First-principles data

rhombohedral Sc4AsS3 (space group R-3m) (spin-orbit: if heavy) was studied in r2SCAN meta-GGA, where its r2SCAN resistivity of a square wire of width 8 nm at 300 K, including any spin-orbit correction equals 46.2 uOhm cm.
trigonal ZnAl2 (space group P-3m1) (gap: HSE06) was studied in Meep, on r2SCAN+D4, where its reticle-induced offset in best focus between two pitches equals 19.5 nm and its image contrast of the mask's dense lines equals 94.4 %.
NbCoSn half-Heusler was studied in r2SCAN meta-GGA, where its crystal density equals 8.62 g/cm^3, its energy above the convex hull of competing phases equals -155 meV per atom and its cohesive energy of the solid equals 5.07 eV/atom. Experimentally, NbCoSn (F-43m) has a density of 8.51 g/cm³ (half-Heusler, polycrystal, 99.86% dense, spark plasma sintered, Archimedes).
Within r2SCAN meta-GGA, cubic MgZrPt4 (space group F-43m) is found to have a ΔE_f of -0.8 eV/atom.
tetragonal Au2HgIn2Sn (space group P-4m2) was studied in r2SCAN with the coupling to phonons, where its r2SCAN Sommerfeld coefficient equals 6.61 mJ/(mol K²).
Within r2SCAN meta-GGA, the (20-3) surface of Ta6Mo (space group C2/m) is found to have a surface energy γ of 2.7 J m⁻².
zircon-type ScVO4 (space group I41/amd) was studied in a calculation of effective masses (r2SCAN on HSE06's structure, without spin-orbit coupling), where its energy separation between the CBM and the opposite-spin conduction band edge equals 0.00 eV, its energy separation to the next conduction band at the CBM equals 0.89 eV, its minimum energy spacing between the highest and second-highest valence bands near the band edge equals 0.17 eV, its lowest hole effective mass in any crystal direction equals 3.06 mₑ, its m_h* along the heaviest direction equals 6.13 mₑ and its magnitude of the exchange splitting of the valence band edge equals 0.00 eV.
cubic LiGaSi (space group F-43m) was studied in HSE06 hybrid DFT, where its theoretical E_g^dir equals 1.81 eV.